Calculated properties

* K3Sr2USe6 in C2/m, #12: r2SCAN+rVV10 ⟨q_Bader⟩(K) 0.80 e, ⟨q_Bader⟩(Sr) 1.50 e, ⟨q_Bader⟩(U) 2.05 e, ⟨q_Bader⟩(Se) -1.24 e
* Eu3WO6(BO3) in P6_3, #173: r2SCAN number of 5d electrons per europium atom in filled states 1.1, barycentre of the filled part of the Eu 5d band referenced to the valence band edge Ev -3.21 eV, number of 4f electrons per europium atom in filled states 6.2, barycentre of the filled part of the Eu 4f band referenced to the valence band edge Ev -0.95 eV, number of 5d electrons per tungsten atom in filled states 3.0, barycentre of the filled part of the W 5d band referenced to the valence band edge Ev -4.72 eV
* Sr5Rh3 in P6_3/mcm, #193: r2SCAN EFG Vzz (Rh) -4.75 ×10²¹ V/m², quadrupole asymmetry parameter for rhodium 0.45
* Fr3Lu(PO4)2 in P-3m1, #164: r2SCAN V/N 18.0 Å^3/atom
* BiAuF6 in P4_12_12, #92: r2SCAN shortest Au–F distance 1.93 angstrom, shortest Bi–F distance 2.20 angstrom
* Cs2RbUS4 in P2/m, #10: r2SCAN+rVV10 calculated smallest valence-to-conduction band separation at the same k-point 1.14 eV, calculated band gap with SOC 0.83 eV
* ScCu8Au3 in P3m1, #156: r2SCAN ⟨q_Bader⟩(Sc) 1.66 e, ⟨q_Bader⟩(Cu) -0.02 e, ⟨q_Bader⟩(Au) -0.49 e
* K2V(CO3)(PO4) in P2_1/m, #11: r2SCAN+U energy above the ground-state hull 28 meV/atom, theoretical density 2.62 g/cm^3
* RhAuIn4 in P4/mmm, #123: r2SCAN shortest Rh–In distance 2.74 angstrom, shortest Au–In distance 2.84 angstrom
* Na2Tl2B10O17 in C2/c: r2SCAN bulk modulus B 18.5 GPa
* RbPt2F11 in Ibam, #72: r2SCAN modulus of the Pt atomic spin moment with SO coupling 0.29 μ_B
* SrMg5Sn3 in Cmcm: r2SCAN plasma frequency 1.19 eV, Fermi velocity vF (rms) 4.22 ×10⁵ m/s, ρλ 151 ×10⁻¹⁶ Ω m², min. plasma freq. 0.91 eV, Drude plasma energy (maximum over directions) 1.45 eV, resistivity–mean free path product along the best axis 109 ×10⁻¹⁶ Ω m²